monoclinic AmRbCl<sub>6</sub> (space group #12) was studied in HSE, where its calculated minimum direct band gap equals 1.46 eV.